Simulation summary

TiNd₂O₃S₂ (Immm) was studied in r2SCAN (remark: without LO-TO splitting), where its ω_max(Γ) equals 552 cm⁻¹.
Tb₂Ca₃Si₃O₁₂ (Ia3̄d) was studied in r2SCAN (remark: without LO-TO splitting), where its ω_max(Γ) equals 977 cm⁻¹.
Within r2SCAN+rVV10, NiSiSe (Pca21) (remark: without LO-TO splitting) is found to have an ω_max(Γ) of 383 cm⁻¹.
PaBO₄ (I4₁/amd) was studied in r2SCAN (remark: without LO-TO splitting), where its ω_max(Γ) equals 870 cm⁻¹.